Calculations on Zr2V12P7 (space group P-6) with DFT (r2SCAN) yield an avg. Bader vol. (Zr) of 13.7 Å3, an avg. Bader vol. (V) of 10.7 Å3 and an avg. Bader vol. (P) of 18.0 Å3.

With DFT (r2SCAN), we obtain for K2NaBiF6 (space group P21/c) a b-axis hole effective mass of 7.3 m_0, a mh at 8° to [001] of 13 m_0 and a hole effective mass mh* at 8° from the (100) normal of 16 m_0.